Calculated properties

formula, space group, system, method, remark, result
ilmenite-type MgGeO₃, R-3, -2% uniaxial deformation along [0001], mBEEF, doubtful: the differences between the cells may be largely numerical noise or rounding, elastic strain energy 3.273 meV per atom; stress along the uniaxial loading direction (positive for tension) -5.512 GPa
15R-ZnS, R3m, "+1.6% (0001) biaxial strain, out-of-plane dimension fixed", Stillinger-Weber (force field), -, "elastic strain energy 4.914 meV per atom; average in-plane normal stress (+ tensile, − compressive) 2.394 GPa"
Sr₆Bi₃IBr₂, C2/m, "+4.5% (001) biaxial strain, out-of-plane dimension fixed", optB88-vdW, -, "elastic strain energy 28.69 meV per atom; average in-plane normal stress (+ tensile, − compressive) 2.351 GPa"
Tl₂HSeBr, P2₁/m, "biaxial ε∥ = +1.2%, (001) plane", r2SCAN, -, "elastic strain energy 0.465 meV per atom; average in-plane normal stress (+ tensile, − compressive) 0.211 GPa"